Relaxed structures from a DFT study of Ta substituting for Ir at the Σ3 (112)[1-10] symmetric tilt grain boundary in CsCl-type IrAl

They can include metastable forms and reference structures, such as a clean host or a free molecule. Learned potentials proposed many of the starting structures, and made any amorphous part.

A periodic cell (Al80Ir79Ta), relaxed in r2SCAN with the first 24 atoms held:
160
Lattice="8.4672 5.1851 0 -8.4672 5.1851 0 0 0 24.7844" pbc="T T T"
Ir -2.117 1.778 0
Ir 2.117 1.778 0
Al -6.35 4.373 0
Al -2.117 4.373 0
Al 2.117 4.373 0
Al 6.35 4.373 0
Ir -2.117 6.963 0
Ir 2.117 6.963 0
Al 0 0.901 1.334
Al -4.234 6.087 1.334
Al 0 6.087 1.334
Al 4.234 6.087 1.334
Ir -4.233 3.48 1.367
Ir 0 3.48 1.367
Ir 4.233 3.48 1.367
Ir 0 8.665 1.367
Al 0 0.901 23.45
Ir -4.233 3.48 23.418
Ir 0 3.48 23.418
Ir 4.233 3.48 23.418
Al -4.234 6.087 23.45
Al 0 6.087 23.45
Al 4.234 6.087 23.45
Ir 0 8.665 23.418
Al -2.116 2.601 2.491
Al 2.117 2.601 2.491
Ir -6.351 5.201 2.519
Ir -2.117 5.202 2.519
Ir 2.116 5.201 2.519
Ir 6.35 5.201 2.519
Al -2.117 7.786 2.491
Al 2.117 7.786 2.491
Al -4.234 4.33 3.738
Al -0.001 4.331 3.743
Al 4.233 4.332 3.74
Al -0.001 9.516 3.743
Ir 0 1.734 3.773
Ir -4.234 6.92 3.774
Ir 0 6.919 3.773
Ir 4.233 6.92 3.77
Ir -2.117 3.461 4.97
Ir 2.117 3.461 4.97
Al -6.352 6.048 4.959
Al -2.116 6.048 4.959
Al 2.117 6.05 4.96
Al 6.351 6.05 4.96
Ir -2.118 8.646 4.969
Ir 2.116 8.646 4.97
Al -0.001 2.59 6.188
Al 4.234 2.595 6.194
Ir -4.234 5.176 6.182
Ir 0.001 5.181 6.189
Ir 4.234 5.183 6.184
Al 0.001 7.774 6.188
Al 4.234 7.771 6.185
Ir -0.001 10.366 6.19
Ir -2.114 1.723 7.402
Ir 2.115 1.719 7.396
Al -6.353 4.318 7.43
Al -2.113 4.318 7.429
Al 2.124 4.316 7.419
Al 6.344 4.316 7.42
Ir -2.113 6.904 7.396
Ir 2.116 6.907 7.402
Al 0.017 0.839 8.643
Ir -4.232 3.435 8.597
Ir -0.002 3.441 8.606
Ir 4.235 3.431 8.627
Al -4.232 6.027 8.591
Al -0.013 6.024 8.642
Al 4.235 6.025 8.627
Ir 0.003 8.626 8.606
Ir 2.106 5.175 9.848
Ir 6.364 5.175 9.849
Al -2.113 2.585 9.888
Al 2.085 2.602 9.875
Ir -6.32 5.183 9.891
Ir -2.143 5.184 9.89
Al -2.083 7.786 9.874
Al 2.114 7.77 9.888
Ir -0.014 1.695 11.017
Al -4.233 4.185 11.043
Al 4.233 4.321 11.033
Ir 0.015 6.88 11.017
Ir 4.234 6.862 11.008
Al 0.004 4.269 11.056
Al -0.005 9.454 11.056
Ta -4.234 6.85 11.216
Ir -2.1 3.364 12.394
Ir 2.082 3.392 12.414
Al 2.11 5.97 12.391
Al 6.359 5.97 12.391
Ir -2.093 8.576 12.414
Ir 2.087 8.55 12.395
Al -6.488 5.942 12.457
Al -1.981 5.942 12.455
Al 4.234 4.244 13.718
Al -4.234 4.286 13.684
Al -0.006 4.281 13.744
Al 0.004 9.467 13.744
Ir -0.007 1.711 13.789
Ir -4.235 6.841 13.772
Ir 0.008 6.896 13.787
Ir 4.235 6.876 13.757
Al -2.132 2.581 14.896
Al 2.122 2.586 14.898
Ir -6.335 5.168 14.945
Ir -2.131 5.169 14.945
Ir 2.118 5.162 14.92
Ir 6.35 5.162 14.922
Al -2.121 7.771 14.898
Al 2.134 7.766 14.895
Al 4.234 6.034 16.14
Al -0.003 0.848 16.151
Ir -4.233 3.447 16.174
Ir -0.005 3.448 16.184
Ir 4.234 3.448 16.185
Al -4.233 6.032 16.189
Al 0.005 6.034 16.15
Ir 0.006 8.632 16.183
Ir -2.118 1.721 17.377
Ir 2.113 1.723 17.385
Al -6.35 4.314 17.375
Al -2.116 4.315 17.375
Al 2.118 4.319 17.365
Al 6.35 4.319 17.365
Ir -2.112 6.909 17.384
Ir 2.119 6.905 17.376
Al -0.002 2.591 18.598
Al 4.234 2.596 18.598
Ir -4.233 5.181 18.605
Ir 0.002 5.183 18.597
Ir 4.234 5.186 18.599
Al 0.003 7.776 18.598
Al 4.234 7.775 18.593
Ir -0.001 10.368 18.597
Ir -2.117 3.46 19.815
Ir 2.116 3.461 19.814
Al -6.352 6.05 19.827
Al 2.118 6.05 19.824
Al 6.349 6.05 19.825
Al -2.115 6.05 19.827
Ir -2.117 8.646 19.814
Ir 2.117 8.645 19.814
Ir -0.001 1.734 21.012
Al -4.234 4.33 21.048
Al 0 4.331 21.044
Al 4.233 4.332 21.043
Ir -4.234 6.92 21.012
Ir 0.001 6.92 21.012
Ir 4.234 6.922 21.013
Al 0 9.516 21.043
Al -2.117 2.6 22.295
Al 2.117 2.601 22.294
Ir -6.35 5.201 22.265
Ir -2.117 5.202 22.265
Ir 2.117 5.201 22.264
Ir 6.35 5.201 22.264
Al -2.117 7.786 22.294
Al 2.117 7.785 22.295

A periodic cell (Al80Ir79Ta), relaxed in r2SCAN with the first 24 atoms held:
160
Lattice="8.4672 5.1851 0 -8.4672 5.1851 0 0 0 24.7844" pbc="T T T"
Ir -2.117 1.778 0
Ir 2.117 1.778 0
Al -6.35 4.373 0
Al -2.117 4.373 0
Al 2.117 4.373 0
Al 6.35 4.373 0
Ir -2.117 6.963 0
Ir 2.117 6.963 0
Al 0 0.901 1.334
Al -4.234 6.087 1.334
Al 0 6.087 1.334
Al 4.234 6.087 1.334
Ir -4.233 3.48 1.367
Ir 0 3.48 1.367
Ir 4.233 3.48 1.367
Ir 0 8.665 1.367
Al 0 0.901 23.45
Ir -4.233 3.48 23.418
Ir 0 3.48 23.418
Ir 4.233 3.48 23.418
Al -4.234 6.087 23.45
Al 0 6.087 23.45
Al 4.234 6.087 23.45
Ir 0 8.665 23.418
Al -2.116 2.6 2.49
Al 2.116 2.601 2.492
Ir -6.351 5.2 2.521
Ir -2.117 5.201 2.518
Ir 2.117 5.201 2.521
Ir 6.35 5.202 2.519
Al -2.117 7.786 2.491
Al 2.117 7.786 2.492
Al -4.235 4.331 3.742
Al 0 4.331 3.742
Al 4.232 4.331 3.743
Al -0.001 9.517 3.743
Ir 0 1.734 3.773
Ir -4.235 6.919 3.771
Ir 0.001 6.92 3.772
Ir 4.233 6.92 3.773
Ir -2.117 3.459 4.967
Ir 2.116 3.46 4.973
Al -6.351 6.049 4.964
Al -2.117 6.046 4.951
Al 2.117 6.049 4.963
Al 6.35 6.049 4.96
Ir -2.117 8.646 4.969
Ir 2.116 8.645 4.973
Al 0.001 2.591 6.19
Al 4.231 2.591 6.187
Ir -4.234 5.183 6.186
Ir 0 5.183 6.186
Ir 4.234 5.184 6.189
Al 0.003 7.776 6.187
Al 4.233 7.776 6.19
Ir 0 10.369 6.189
Ir -2.117 1.725 7.4
Ir 2.116 1.721 7.408
Al -6.349 4.32 7.422
Al -2.116 4.309 7.412
Al 2.115 4.32 7.422
Al 6.35 4.325 7.42
Ir -2.117 6.899 7.386
Ir 2.119 6.906 7.408
Al -0.004 0.853 8.645
Ir -4.238 3.443 8.603
Ir 0.006 3.443 8.604
Ir 4.227 3.447 8.593
Al -4.242 6.032 8.641
Al 0.011 6.032 8.641
Al 4.239 6.038 8.646
Ir 0.007 8.632 8.593
Ir -2.116 5.137 9.834
Al -2.119 7.767 9.782
Al -2.116 2.567 9.887
Al 2.134 2.574 9.906
Ir -6.357 5.164 9.865
Ir 2.127 5.165 9.867
Ir 6.352 5.17 9.867
Al 2.099 7.758 9.906
Ir 0.013 1.725 11.025
Al -4.238 4.295 11.046
Al 0.004 4.296 11.046
Ir -4.177 6.915 10.998
Ir -0.062 6.917 10.998
Ir 4.221 6.909 11.025
Al 4.213 4.321 11.064
Al 0.025 9.511 11.058
Ir -2.122 3.33 12.394
Ir 2.045 3.424 12.392
Al -2.122 5.783 12.393
Al 6.349 5.925 12.394
Al -6.29 6.023 12.393
Al 2.057 6.023 12.393
Ta -2.113 8.389 12.392
Ir 2.175 8.611 12.393
Al -4.238 4.294 13.74
Al 0.004 4.295 13.74
Al 4.214 4.321 13.723
Al 0.024 9.511 13.728
Ir 0.015 1.724 13.761
Ir -4.176 6.916 13.789
Ir -0.06 6.917 13.788
Ir 4.221 6.908 13.76
Al -2.116 2.567 14.899
Al 2.135 2.574 14.88
Ir -6.357 5.164 14.921
Ir 2.127 5.164 14.919
Ir 6.352 5.171 14.919
Al 2.1 7.758 14.879
Ir -2.116 5.137 14.951
Al -2.118 7.769 15.003
Al -0.003 0.854 16.14
Al -4.242 6.032 16.145
Al 0.011 6.032 16.144
Al 4.239 6.038 16.139
Ir -4.239 3.444 16.182
Ir 0.006 3.443 16.182
Ir 4.227 3.447 16.192
Ir 0.007 8.632 16.192
Ir -2.117 1.725 17.385
Ir 2.116 1.721 17.377
Al -6.348 4.32 17.363
Al -2.116 4.308 17.374
Al 2.115 4.32 17.363
Al 6.351 4.325 17.365
Ir -2.116 6.899 17.399
Ir 2.119 6.906 17.377
Al 0.001 2.591 18.595
Al 4.231 2.591 18.598
Ir -4.234 5.183 18.599
Ir 0.001 5.183 18.599
Ir 4.234 5.184 18.596
Al 0.003 7.775 18.597
Al 4.233 7.776 18.595
Ir 0 10.368 18.596
Ir -2.117 3.459 19.818
Ir 2.117 3.46 19.812
Al -6.351 6.049 19.821
Al -2.117 6.045 19.834
Al 2.117 6.049 19.821
Al 6.351 6.048 19.824
Ir -2.117 8.646 19.816
Ir 2.117 8.645 19.812
Ir 0.001 1.734 21.012
Al -4.235 4.331 21.043
Al 0.001 4.33 21.043
Al 4.233 4.331 21.042
Ir -4.235 6.92 21.014
Ir 0.001 6.919 21.013
Ir 4.233 6.919 21.012
Al 0 9.516 21.042
Al -2.116 2.6 22.294
Al 2.117 2.6 22.293
Ir -6.35 5.2 22.264
Ir -2.117 5.2 22.267
Ir 2.117 5.2 22.264
Ir 6.351 5.201 22.265
Al -2.117 7.786 22.293
Al 2.117 7.785 22.293

A periodic cell (Al80Ir79Ta), relaxed in r2SCAN with the first 24 atoms held:
160
Lattice="8.4672 5.1851 0 -8.4672 5.1851 0 0 0 24.7844" pbc="T T T"
Ir -2.117 1.778 0
Ir 2.117 1.778 0
Al -6.35 4.373 0
Al -2.117 4.373 0
Al 2.117 4.373 0
Al 6.35 4.373 0
Ir -2.117 6.963 0
Ir 2.117 6.963 0
Al 0 0.901 1.334
Al -4.234 6.087 1.334
Al 0 6.087 1.334
Al 4.234 6.087 1.334
Ir -4.233 3.48 1.367
Ir 0 3.48 1.367
Ir 4.233 3.48 1.367
Ir 0 8.665 1.367
Al 0 0.901 23.45
Ir -4.233 3.48 23.418
Ir 0 3.48 23.418
Ir 4.233 3.48 23.418
Al -4.234 6.087 23.45
Al 0 6.087 23.45
Al 4.234 6.087 23.45
Ir 0 8.665 23.418
Al -2.117 2.603 2.49
Al 2.117 2.601 2.492
Ir -6.352 5.201 2.519
Ir -2.118 5.205 2.515
Ir 2.116 5.201 2.519
Ir 6.35 5.202 2.521
Al -2.117 7.786 2.493
Al 2.117 7.786 2.493
Al -4.235 4.333 3.742
Al -0.001 4.334 3.741
Al 4.232 4.33 3.74
Al -0.001 9.515 3.74
Ir -0.001 1.736 3.769
Ir -4.235 6.92 3.774
Ir -0.001 6.92 3.773
Ir 4.234 6.921 3.769
Ir -2.118 3.469 4.958
Ir 2.114 3.458 4.969
Al -6.35 6.047 4.959
Al 2.116 6.048 4.958
Al -2.117 6.05 4.962
Al 6.35 6.057 4.965
Ir -2.118 8.644 4.971
Ir 2.118 8.643 4.969
Al -4.224 2.592 6.188
Al -0.011 2.592 6.188
Ir -4.236 5.182 6.189
Ir 0.002 5.183 6.189
Ir 4.229 5.177 6.173
Al -4.233 7.776 6.199
Al -0.001 7.776 6.199
Ir 0.004 10.362 6.173
Ir -2.117 1.725 7.398
Ir 2.116 1.718 7.395
Al -6.359 4.309 7.422
Al -2.117 4.311 7.415
Al 2.127 4.31 7.422
Al 6.35 4.319 7.41
Ir -2.116 6.899 7.405
Ir 2.117 6.902 7.396
Al 0.043 0.862 8.601
Ir 4.235 3.441 8.621
Ir -4.247 3.456 8.606
Ir 0.015 3.457 8.606
Al -4.238 6.042 8.642
Al 0.006 6.042 8.642
Al 4.191 6.047 8.6
Ir 0 8.628 8.622
Al 2.12 2.573 9.899
Al -2.116 2.66 9.877
Ir -6.338 5.159 9.865
Ir -2.116 5.175 9.862
Ir 2.107 5.161 9.866
Al -2.116 7.74 9.912
Al 2.114 7.758 9.901
Ta 6.349 5.219 9.952
Ir 0.004 1.691 11.007
Ir 0.01 6.85 11.042
Ir -4.243 6.85 11.041
Ir 4.232 6.876 11.008
Al 4.167 4.226 11.109
Al -4.24 4.256 11.064
Al 0.005 4.255 11.065
Al 0.061 9.413 11.108
Ir -2.122 3.409 12.399
Ir 2.125 3.395 12.426
Al -6.353 5.987 12.4
Al -2.117 5.978 12.402
Al 2.119 5.988 12.4
Ir -2.123 8.55 12.427
Ir 2.098 8.581 12.426
Al 6.353 5.98 12.502
Al -4.232 4.267 13.732
Al -0.002 4.269 13.732
Ir 0.002 1.685 13.761
Al 4.243 4.267 13.756
Ir -4.221 6.876 13.78
Ir -0.011 6.877 13.78
Ir 4.233 6.868 13.76
Al -0.01 9.452 13.756
Al -2.117 2.576 14.893
Al 2.12 2.571 14.898
Ir -6.348 5.16 14.93
Ir -2.116 5.153 14.937
Ir 2.115 5.159 14.931
Al -2.116 7.754 14.913
Al 2.116 7.756 14.898
Ir 6.351 5.161 14.953
Al 0.005 0.851 16.149
Al 4.231 6.036 16.149
Ir -4.233 3.444 16.18
Ir 0.001 3.444 16.18
Ir 4.235 3.442 16.189
Al -4.232 6.029 16.151
Al 0.001 6.029 16.151
Ir 0 8.627 16.19
Ir -2.116 1.721 17.385
Ir 2.118 1.719 17.381
Al -6.348 4.316 17.368
Al -2.116 4.313 17.37
Al 2.116 4.315 17.368
Al 6.351 4.313 17.381
Ir -2.116 6.903 17.388
Ir 2.118 6.904 17.381
Al 0 2.589 18.596
Ir -4.234 5.181 18.6
Ir 0.001 5.181 18.6
Ir 4.232 5.181 18.599
Al -4.233 7.773 18.601
Al 0 7.773 18.601
Al 4.235 7.774 18.596
Ir 0.002 10.367 18.599
Ir -2.117 3.46 19.816
Ir 2.116 3.458 19.814
Al -6.35 6.047 19.826
Al -2.117 6.047 19.828
Al 2.117 6.047 19.826
Al 6.35 6.048 19.826
Ir -2.117 8.644 19.82
Ir 2.117 8.643 19.814
Ir 0 1.734 21.012
Al -4.234 4.33 21.044
Al 0 4.33 21.044
Al 4.233 4.33 21.044
Ir -4.234 6.919 21.014
Ir 0 6.919 21.014
Ir 4.233 6.919 21.012
Al 0 9.515 21.044
Al -2.116 2.6 22.295
Al 2.117 2.6 22.294
Ir -6.35 5.2 22.265
Ir -2.117 5.2 22.266
Ir 2.117 5.2 22.265
Ir 6.35 5.202 22.266
Al -2.117 7.785 22.296
Al 2.117 7.785 22.294

A periodic cell (Al80Ir79Ta, net moment 2.3 μB), relaxed in r2SCAN with the first 24 atoms held:
160
Lattice="8.4672 5.1851 0 -8.4672 5.1851 0 0 0 24.7844" pbc="T T T"
Ir -2.117 1.778 0
Ir 2.117 1.778 0
Al -6.35 4.373 0
Al -2.117 4.373 0
Al 2.117 4.373 0
Al 6.35 4.373 0
Ir -2.117 6.963 0
Ir 2.117 6.963 0
Al 0 0.901 1.334
Al -4.234 6.087 1.334
Al 0 6.087 1.334
Al 4.234 6.087 1.334
Ir -4.233 3.48 1.367
Ir 0 3.48 1.367
Ir 4.233 3.48 1.367
Ir 0 8.665 1.367
Al 0 0.901 23.45
Ir -4.233 3.48 23.418
Ir 0 3.48 23.418
Ir 4.233 3.48 23.418
Al -4.234 6.087 23.45
Al 0 6.087 23.45
Al 4.234 6.087 23.45
Ir 0 8.665 23.418
Al -2.116 2.6 2.491
Al 2.117 2.6 2.492
Ir -6.351 5.2 2.52
Ir -2.117 5.201 2.52
Ir 2.116 5.2 2.52
Ir 6.35 5.2 2.52
Al -2.117 7.785 2.492
Al 2.117 7.785 2.491
Al -4.234 4.329 3.738
Al -0.001 4.33 3.743
Al 4.233 4.33 3.74
Al -0.001 9.515 3.743
Ir 0 1.733 3.773
Ir -4.234 6.919 3.775
Ir -0.001 6.918 3.773
Ir 4.233 6.918 3.77
Ir -2.117 3.459 4.971
Ir 2.117 3.459 4.971
Al -6.352 6.046 4.96
Al -2.116 6.046 4.96
Al 2.116 6.048 4.96
Al 6.351 6.048 4.96
Ir -2.118 8.644 4.971
Ir 2.116 8.643 4.971
Al -0.001 2.588 6.188
Al 4.234 2.594 6.197
Ir -4.234 5.175 6.182
Ir 0.001 5.179 6.19
Ir 4.234 5.18 6.186
Al 0 7.772 6.188
Al 4.234 7.769 6.183
Ir -0.001 10.364 6.19
Ir -2.114 1.719 7.403
Ir 2.115 1.718 7.399
Al -6.353 4.316 7.428
Al -2.113 4.316 7.428
Al 2.125 4.314 7.421
Al 6.343 4.314 7.421
Ir -2.114 6.902 7.399
Ir 2.115 6.904 7.403
Al 0.015 0.838 8.643
Ir -4.233 3.43 8.594
Ir -0.002 3.44 8.605
Ir 4.235 3.43 8.636
Al -4.232 6.02 8.593
Al -0.012 6.023 8.643
Al 4.235 6.022 8.626
Ir 0.003 8.626 8.605
Al -2.112 2.584 9.887
Al 2.077 2.601 9.876
Ir -6.32 5.178 9.887
Ir -2.144 5.18 9.886
Ir 2.106 5.174 9.851
Ir 6.364 5.175 9.852
Al -2.075 7.787 9.875
Al 2.113 7.769 9.887
Ir -0.014 1.697 11.018
Al -4.234 4.174 11.034
Al 4.234 4.344 11.041
Ir 0.015 6.882 11.018
Ir 4.234 6.865 11.009
Al 0 4.272 11.056
Al 0 9.457 11.056
Ta -4.234 6.858 11.188
Ir -2.108 3.376 12.395
Ir 2.087 3.4 12.409
Al 2.108 5.979 12.395
Al 6.361 5.979 12.395
Ir -2.096 8.585 12.409
Ir 2.097 8.56 12.395
Al -6.479 5.954 12.452
Al -1.989 5.955 12.452
Al -4.234 4.296 13.686
Al -0.005 4.288 13.742
Al 4.235 4.252 13.721
Al 0.004 9.474 13.742
Ir -0.006 1.719 13.786
Ir -4.233 6.854 13.771
Ir 0.009 6.904 13.785
Ir 4.236 6.884 13.758
Al -2.13 2.587 14.896
Al 2.123 2.592 14.897
Ir -6.337 5.173 14.941
Ir -2.128 5.174 14.941
Ir 2.118 5.169 14.921
Ir 6.351 5.169 14.923
Al -2.121 7.777 14.896
Al 2.133 7.772 14.896
Al 0.005 6.039 16.15
Al 4.235 6.04 16.141
Al -0.002 0.854 16.15
Ir -4.232 3.453 16.172
Ir -0.004 3.453 16.183
Ir 4.235 3.454 16.184
Al -4.232 6.038 16.182
Ir 0.006 8.637 16.182
Ir -2.118 1.726 17.377
Ir 2.114 1.727 17.383
Al -6.35 4.319 17.374
Al -2.116 4.32 17.374
Al 2.119 4.324 17.365
Al 6.35 4.324 17.365
Ir -2.112 6.913 17.383
Ir 2.119 6.911 17.376
Ir -0.001 0.001 18.596
Al -4.233 2.594 18.592
Al -0.002 2.595 18.597
Al 4.234 2.599 18.597
Ir -4.233 5.186 18.602
Ir 0.002 5.187 18.596
Ir 4.234 5.191 18.598
Al 0.003 7.78 18.597
Ir -2.117 3.463 19.814
Ir 2.116 3.464 19.813
Al -6.352 6.053 19.826
Al -2.115 6.053 19.826
Al 2.119 6.053 19.824
Al 6.349 6.053 19.824
Ir -2.116 8.649 19.813
Ir 2.117 8.648 19.814
Ir -0.001 1.736 21.011
Al -4.234 4.332 21.047
Al 0 4.333 21.043
Al 4.233 4.334 21.043
Ir -4.234 6.922 21.011
Ir 0.001 6.922 21.012
Ir 4.234 6.924 21.012
Al 0 9.518 21.043
Al -2.116 2.602 22.295
Al 2.117 2.602 22.294
Ir -6.35 5.202 22.264
Ir -2.117 5.203 22.265
Ir 2.117 5.202 22.264
Ir 6.35 5.202 22.264
Al -2.117 7.787 22.294
Al 2.117 7.787 22.295

A periodic cell (Al80Ir79Ta, net moment 2.6 μB), relaxed in r2SCAN with the first 24 atoms held:
160
Lattice="8.4672 5.1851 0 -8.4672 5.1851 0 0 0 24.7844" pbc="T T T"
Ir -2.117 1.778 0
Ir 2.117 1.778 0
Al -6.35 4.373 0
Al -2.117 4.373 0
Al 2.117 4.373 0
Al 6.35 4.373 0
Ir -2.117 6.963 0
Ir 2.117 6.963 0
Al 0 0.901 1.334
Al -4.234 6.087 1.334
Al 0 6.087 1.334
Al 4.234 6.087 1.334
Ir -4.233 3.48 1.367
Ir 0 3.48 1.367
Ir 4.233 3.48 1.367
Ir 0 8.665 1.367
Al 0 0.901 23.45
Ir -4.233 3.48 23.418
Ir 0 3.48 23.418
Ir 4.233 3.48 23.418
Al -4.234 6.087 23.45
Al 0 6.087 23.45
Al 4.234 6.087 23.45
Ir 0 8.665 23.418
Al -2.117 2.602 2.491
Al 2.116 2.6 2.493
Ir -6.352 5.2 2.52
Ir -2.118 5.203 2.516
Ir 2.117 5.2 2.52
Ir 6.35 5.201 2.521
Al -2.117 7.785 2.49
Al 2.117 7.785 2.493
Al -4.234 4.332 3.742
Al -0.001 4.332 3.742
Al 4.231 4.329 3.741
Al 0 9.514 3.741
Ir -0.001 1.735 3.771
Ir -4.236 6.918 3.774
Ir 0 6.919 3.774
Ir 4.234 6.92 3.771
Ir -2.117 3.465 4.963
Ir 2.113 3.457 4.971
Al -6.351 6.046 4.96
Al -2.117 6.047 4.959
Al 2.116 6.046 4.959
Al 6.35 6.054 4.967
Ir -2.118 8.64 4.967
Ir 2.119 8.641 4.971
Al -4.223 2.589 6.192
Al -0.011 2.59 6.192
Ir -4.236 5.181 6.19
Ir 0.001 5.181 6.19
Ir 4.228 5.176 6.177
Al -4.235 7.775 6.198
Al 0.001 7.774 6.198
Ir 0.004 10.361 6.177
Ir -2.117 1.715 7.412
Ir 2.115 1.718 7.398
Al -6.357 4.31 7.423
Al -2.117 4.308 7.415
Al 2.124 4.31 7.423
Al 6.35 4.304 7.391
Ir -2.116 6.895 7.401
Ir 2.118 6.902 7.399
Al 0.044 0.867 8.615
Ir 4.235 3.445 8.621
Ir -4.243 3.458 8.61
Ir 0.01 3.459 8.611
Al -4.239 6.043 8.64
Al 0.006 6.044 8.64
Al 4.191 6.051 8.616
Ir -0.001 8.632 8.621
Al 2.118 2.579 9.898
Al -2.117 2.657 9.896
Ir -6.338 5.165 9.866
Ir -2.116 5.173 9.864
Ir 2.106 5.167 9.867
Ta 6.351 5.193 9.935
Al -2.117 7.713 9.898
Al 2.116 7.764 9.899
Ir 0.002 1.708 11.024
Ir -4.244 6.864 11.037
Ir 0.011 6.864 11.037
Ir 4.234 6.893 11.024
Al 4.164 4.245 11.102
Al -4.238 4.274 11.067
Al 0.003 4.274 11.068
Al 0.068 9.431 11.103
Ir -2.122 3.426 12.41
Ir 2.117 3.406 12.421
Al -6.349 5.998 12.401
Al -2.116 5.998 12.402
Al 2.116 5.998 12.401
Ir -2.121 8.584 12.406
Ir 2.108 8.591 12.422
Al 6.352 6.009 12.493
Al -4.233 4.284 13.734
Al 0 4.285 13.734
Ir 0.005 1.702 13.765
Al 4.243 4.281 13.751
Ir -4.222 6.891 13.776
Ir -0.009 6.891 13.776
Ir 4.231 6.886 13.765
Al -0.009 9.466 13.751
Al -2.116 2.587 14.897
Al 2.122 2.583 14.899
Ir -6.349 5.17 14.929
Ir -2.115 5.166 14.935
Ir 2.117 5.17 14.929
Ir 6.352 5.17 14.948
Al -2.116 7.766 14.907
Al 2.115 7.768 14.899
Al -4.232 6.038 16.149
Al 0.002 6.038 16.149
Al 0.006 0.858 16.15
Ir -4.233 3.451 16.18
Ir 0.002 3.451 16.18
Ir 4.236 3.451 16.187
Al 4.231 6.043 16.15
Ir 0 8.636 16.187
Ir -2.116 1.726 17.383
Ir 2.119 1.726 17.38
Al -6.349 4.322 17.367
Al -2.116 4.32 17.369
Al 2.117 4.322 17.368
Al 6.351 4.319 17.379
Ir -2.116 6.909 17.384
Ir 2.117 6.911 17.38
Ir 0.002 0.002 18.598
Al -4.233 2.594 18.596
Al 0.001 2.594 18.596
Al 4.234 2.593 18.599
Ir -4.233 5.186 18.598
Ir 0.001 5.186 18.598
Ir 4.233 5.187 18.598
Al 0 7.778 18.599
Ir -2.117 3.463 19.815
Ir 2.117 3.462 19.814
Al -6.35 6.051 19.825
Al -2.116 6.05 19.826
Al 2.117 6.051 19.825
Al 6.351 6.052 19.826
Ir -2.117 8.647 19.817
Ir 2.117 8.647 19.813
Ir 0 1.736 21.012
Al -4.234 4.332 21.043
Al 0 4.332 21.044
Al 4.233 4.332 21.044
Ir -4.234 6.921 21.012
Ir 0 6.921 21.012
Ir 4.234 6.921 21.011
Al 0 9.518 21.044
Al -2.116 2.602 22.294
Al 2.117 2.602 22.294
Ir -6.35 5.201 22.264
Ir -2.117 5.202 22.265
Ir 2.117 5.202 22.264
Ir 6.35 5.202 22.265
Al -2.117 7.787 22.295
Al 2.117 7.787 22.294
